Within DFT-r2SCAN, NiCrS2Cl (Pnma) is found to have a mean atomic volume of 17.4 Å³/atom.